Computed values

compound; case; theory; remark; activation energy for molecular desorption from the Arrhenius equation at 400 °C [eV]; log10(A_des / s⁻¹) for molecular desorption at 400 °C; log10[k_des,mol (s⁻¹)] at 250 °C; log10[k_des,mol (s⁻¹)] at 400 °C; log10[k_des,mol (s⁻¹)] at 550 °C
bare W(110) slab; "MoCl5 adsorbed on a full inhibitor layer of N,N-dimethylaniline (bound by PhNMe2 → C8H10N* + ½ H2; 2.0 per nm²), 1.48 nm² cell"; transition-state theory on r2SCAN+rVV10; "not checked against measurements; the adsorbed precursor is ionized, so this holds only at about one per cell; with estimated vibrations"; 2.64; 16.8; -8.6; -2.9; 0.7